Calculations on Ti3Ga2N [P4_132] with r2SCAN yield a ΔHf of -1.01 eV atom⁻¹.

Calculations on mu-Ta6Fe7 with r2SCAN yield a ΔHf of -0.09 eV atom⁻¹.